Simulation summary

Formula; Space group; Functional; Absorption cross section per particle volume (C_abs/V) for a small sphere immersed in water, 400 to 700 nm [μm²/μm³]; Absorption cross section per particle volume (C_abs/V) for a small sphere immersed in water, 700 to 1350 nm [μm²/μm³]
ZrTiMoPt; F-43m; DFT-r2SCAN; 9.0; 3.4